First-principles data

Within HSE06 ΔSCF, a Si atom (bonded to 4 O at 1.62 to 1.64 Å; 5.4 Å from the defect's centre; 4.0 Å into the amorphous SiO2 from the interface) at interstitial H (charge +1; 4.7 Å into the amorphous SiO2 from the interface) in a stack of SiO2 on Si(001) under 1.5% biaxial tension (remark: atoms' shifts narrowly missed their lab check; one small model of the interface; the frozen core made Si's shifts 12% too large in test molecules) is found to have a Si 2p chemical shift relative to the same atom in the absence of the defect of 0.53 eV.